First-principles data

rev-vdW-DF2 gives H_ad on the Si-terminated CoSi<sub>2</sub>(111) slab already carrying 5.4 N adatoms per nm² (1.12 nm² cell) (remark: the surface itself rearranges; the layer rearranges into a lower form than its reference; may include a further rebuilding of the surface; the layer is metastable) a shortest bond from adsorbate H to surface Co of 1.60 Å and a shortest bond from adsorbate H to surface Si of 1.74 Å.